Calculated properties

According to PBEsol, a VAgCs2S4(010) slab (No. 70) (t_film = 17.4 Å) has an electron affinity χ of 3.7 eV.
At the BEEF-vdW level, a potassium metathioborate(10-11) slab (No. 167) (t_film = 10.7 Å) shows an electron affinity χ of 2.9 eV.